Simulation summary

formula	system	theory	remark	result
amorphous phase of Y₂Si₂O₇	one H2O molecule, at one cell's lowest site, centred 2.55 Å from the nearest atom of the undisturbed glass, closest contact H to O 1.66 Å, at rest	r2SCAN+rVV10	a learned potential made the glass; for the intact gas, which may also react with the glass	ω_harm of the guest (highest mode, fixed host) 3380 cm⁻¹; ω_harm of the guest (2nd highest mode, fixed host) 3110 cm⁻¹; rigid-host harmonic frequency ω of guest mode 3 (in descending order of frequency) 1590 cm⁻¹; rigid-host harmonic frequency ω of guest mode 4 (in descending order of frequency) 910 cm⁻¹; rigid-host harmonic frequency ω of guest mode 5 (in descending order of frequency) 790 cm⁻¹; rigid-host harmonic frequency ω of guest mode 6 (in descending order of frequency) 730 cm⁻¹
amorphous phase of As₂Se₃	one NO molecule, at one cell's lowest site, centred 2.7 Å from the nearest atom of the undisturbed glass, closest contact N to Se 2.91 Å, at rest	r2SCAN+rVV10	a learned potential made the glass; the search can miss sites where the gas takes an electron or reacts	ω_harm of the guest (highest mode, fixed host) 1840 cm⁻¹; ω_harm of the guest (2nd highest mode, fixed host) 210 cm⁻¹; rigid-host harmonic frequency ω of guest mode 3 (in descending order of frequency) 110 cm⁻¹; rigid-host harmonic frequency ω of guest mode 4 (in descending order of frequency) 90 cm⁻¹; rigid-host harmonic frequency ω of guest mode 5 (in descending order of frequency) 90 cm⁻¹; rigid-host harmonic frequency ω of guest mode 6 (in descending order of frequency) 60 cm⁻¹
amorphous Sc2O3	one Ne atom, at one cell's bottleneck, centred 2.14 Å from the nearest atom of the undisturbed glass, closest contact Ne to Sc 2.31 Å, at the transition state	r2SCAN+rVV10	a learned potential made the glass; bonds of the glass change; the gas only turns or shifts at the saddle	ω_harm of the guest (highest mode, fixed host) 330 cm⁻¹; ω_harm of the guest (2nd highest mode, fixed host) 240 cm⁻¹
amorphous phase of TiSi₂O₆	one CO2 molecule, at one cell's lowest site, centred 2.98 Å from the nearest atom of the undisturbed glass, closest contact O to Ti 2.88 Å, at rest	r2SCAN+rVV10	a learned potential made the glass; for the intact gas, which may also react with the glass	rigid-host harmonic frequency ω of guest mode 7 (in descending order of frequency) 90 cm⁻¹; rigid-host harmonic frequency ω of guest mode 8 (in descending order of frequency) 70 cm⁻¹; rigid-host harmonic frequency ω of guest mode 9 (in descending order of frequency) 50 cm⁻¹
amorphous phase of SnO₂	one He atom, at one cell's lowest site, centred 1.52 Å from the nearest atom of the undisturbed glass, closest contact He to O 2.33 Å, at rest	r2SCAN+rVV10	a learned potential made the glass; bonds of the glass change	ω_harm of the guest (highest mode, fixed host) 460 cm⁻¹; ω_harm of the guest (2nd highest mode, fixed host) 270 cm⁻¹; rigid-host harmonic frequency ω of guest mode 3 (in descending order of frequency) 210 cm⁻¹
amorphous phase of LaAlO₃	one He atom, at one cell's lowest site, centred 2.49 Å from the nearest atom of the undisturbed glass, closest contact He to O 2.57 Å, at rest	r2SCAN+rVV10	a learned potential made the glass; a lower site may be missing	ω_harm of the guest (highest mode, fixed host) 340 cm⁻¹; ω_harm of the guest (2nd highest mode, fixed host) 300 cm⁻¹; rigid-host harmonic frequency ω of guest mode 3 (in descending order of frequency) 230 cm⁻¹
methyl-terminated OSG (SiCOH) with Me/Si = 1.0 (Si₂₂C₂₂O₃₃H₆₆ cell)	one NO molecule, at one cell's bottleneck, centred 1.91 Å from the nearest atom of the undisturbed glass, closest contact O to H 2.50 Å, at the transition state	r2SCAN+rVV10	the glass is a bond-switching model; the search can miss sites where the gas takes an electron or reacts; the top is approximate, as no saddle converged	ω_harm of the guest (highest mode, fixed host) 1990 cm⁻¹; ω_harm of the guest (2nd highest mode, fixed host) 160 cm⁻¹; rigid-host harmonic frequency ω of guest mode 3 (in descending order of frequency) 140 cm⁻¹; rigid-host harmonic frequency ω of guest mode 4 (in descending order of frequency) 110 cm⁻¹; rigid-host harmonic frequency ω of guest mode 5 (in descending order of frequency) 70 cm⁻¹
amorphous phase of MgSiO₃	one Ne atom, at one cell's lowest site, centred 2.62 Å from the nearest atom of the undisturbed glass, closest contact Ne to O 2.71 Å, at rest	r2SCAN+rVV10	a learned potential made the glass	ω_harm of the guest (highest mode, fixed host) 180 cm⁻¹; ω_harm of the guest (2nd highest mode, fixed host) 120 cm⁻¹; rigid-host harmonic frequency ω of guest mode 3 (in descending order of frequency) 110 cm⁻¹
amorphous ZnSnO3	one H2O molecule, at one cell's lowest site, centred 2.42 Å from the nearest atom of the undisturbed glass, closest contact H to O 1.71 Å, at rest	r2SCAN+rVV10	a learned potential made the glass; for the intact gas, which may also react with the glass; the energy may include a settling of the glass; a lower site may be missing	ω_harm of the guest (highest mode, fixed host) 3220 cm⁻¹; ω_harm of the guest (2nd highest mode, fixed host) 3180 cm⁻¹; rigid-host harmonic frequency ω of guest mode 3 (in descending order of frequency) 1650 cm⁻¹; rigid-host harmonic frequency ω of guest mode 4 (in descending order of frequency) 900 cm⁻¹; rigid-host harmonic frequency ω of guest mode 5 (in descending order of frequency) 790 cm⁻¹; rigid-host harmonic frequency ω of guest mode 6 (in descending order of frequency) 750 cm⁻¹
SiOₓ glass (x = 1.75, simulated as Si₄₀O₇₀)	one NH3 molecule, at one cell's lowest site, centred 2.29 Å from the nearest atom of the undisturbed glass, closest contact H to O 1.94 Å, at rest	r2SCAN+rVV10	the glass is a bond-switching model	ω_harm of the guest (highest mode, fixed host) 3530 cm⁻¹; ω_harm of the guest (2nd highest mode, fixed host) 3480 cm⁻¹; rigid-host harmonic frequency ω of guest mode 3 (in descending order of frequency) 3390 cm⁻¹; rigid-host harmonic frequency ω of guest mode 4 (in descending order of frequency) 1640 cm⁻¹; rigid-host harmonic frequency ω of guest mode 5 (in descending order of frequency) 1620 cm⁻¹; rigid-host harmonic frequency ω of guest mode 6 (in descending order of frequency) 1340 cm⁻¹
amorphous phase of Ta₂O₅	one Ne atom, at one cell's lowest site, centred 2.38 Å from the nearest atom of the undisturbed glass, closest contact Ne to O 2.49 Å, at rest	r2SCAN+rVV10	a learned potential made the glass	ω_harm of the guest (highest mode, fixed host) 200 cm⁻¹; ω_harm of the guest (2nd highest mode, fixed host) 140 cm⁻¹; rigid-host harmonic frequency ω of guest mode 3 (in descending order of frequency) 80 cm⁻¹
borosilicate glass with four B to 15 Si (modelled as Si30B8O72)	one H2O molecule, at one cell's bottleneck, in a ring of 8 Si, 2 B and 10 O atoms, centred 2.21 Å from the nearest atom of the undisturbed glass, closest contact H to O 1.86 Å, at the transition state	r2SCAN+rVV10	the glass is a bond-switching model; a lower path may be missing	ω_harm of the guest (highest mode, fixed host) 3870 cm⁻¹; ω_harm of the guest (2nd highest mode, fixed host) 3760 cm⁻¹; rigid-host harmonic frequency ω of guest mode 3 (in descending order of frequency) 1590 cm⁻¹; rigid-host harmonic frequency ω of guest mode 4 (in descending order of frequency) 500 cm⁻¹; rigid-host harmonic frequency ω of guest mode 5 (in descending order of frequency) 400 cm⁻¹; rigid-host harmonic frequency ω of guest mode 6 (in descending order of frequency) 310 cm⁻¹
amorphous phase of Y₂O₃	one Ar atom, at one cell's bottleneck, in a ring of 5 Y and 5 O atoms, centred 1.61 Å from the nearest atom of the undisturbed glass, closest contact Ar to O 2.66 Å, at the transition state	r2SCAN+rVV10	a learned potential made the glass; bonds of the glass change; one of the path's saddles is unconfirmed, so the barrier may be too low; a lower path may be missing	ω_harm of the guest (highest mode, fixed host) 260 cm⁻¹; ω_harm of the guest (2nd highest mode, fixed host) 180 cm⁻¹